First-principles data

Compound  Symmetry  System  Method  Remark  Result
ZrSi3CGe3  Pmm2  -  DFT (PBE)  -  electronic density of states near the Fermi level (within about 0.2 eV) 0.149 states/eV per atom
Heusler Rh2CuSn  -  (001) biaxial strain, ε = +3.6%  DFT (PBE)  -  electronic density of states near the Fermi level (within about 0.2 eV) 0.389 states/eV per atom; average electron speed at the Fermi level 5.300 10⁵ m/s; strain energy 20.98 meV/atom; half-trace of the in-plane stress tensor (compression negative) 6.529 GPa
VWN2  R-3m  -  WC  doubtful  electronic density of states near the Fermi level (within about 0.2 eV) 0.786 states/eV per atom; average electron speed at the Fermi level 3.664 10⁵ m/s
Sr2CoWS6  Fm-3m  at p = 8 GPa  AM05  doubtful  electronic density of states near the Fermi level (within about 0.2 eV) 0.449 states/eV per atom; spin polarization ratio near the Fermi energy 17.37 %
fluorite-type PtGa2  -  (001) biaxial strain, ε = -0.8%  DFT (r2SCAN)  -  electronic density of states near the Fermi level (within about 0.2 eV) 0.356 states/eV per atom; average electron speed at the Fermi level 11.26 10⁵ m/s; strain energy 0.598 meV/atom; half-trace of the in-plane stress tensor (compression negative) -0.620 GPa
AgCuAl2  Pmm2  -  LAK  -  electronic density of states near the Fermi level (within about 0.2 eV) 0.217 states/eV per atom; average electron speed at the Fermi level 8.839 10⁵ m/s
Nb2W2C3N  Fmm2  -  PW91  -  electronic density of states near the Fermi level (within about 0.2 eV) 0.376 states/eV per atom
Re2SSe2Te  P3m1  -  r2SCAN+rVV10  -  electronic density of states near the Fermi level (within about 0.2 eV) 0.747 states/eV per atom